First-principles data

compound & case & functional & remark & lowest-formation-energy charge state across the whole amorphous InGa$_3$Zn$_2$O$_8$ band gap [e] \\
\hline
an O vacancy with added F near the interface of amorphous HfO2 on amorphous InGa3Zn2O8 & 1.0 Å into the amorphous HfO2 from interface 1 & r²SCAN & one site in one model; shallow levels aren't counted; includes a wider rearrangement of the stack & 1 \\
magnesium substituting for gallium near the interface of amorphous Al$_2$O$_3$ on amorphous InGa$_3$Zn$_2$O$_8$ & z = 2.3 Å into amorphous InGa$_3$Zn$_2$O$_8$, with z = 0 at interface 1 & r²SCAN & one site in one model; shallow levels aren't counted & -1 \\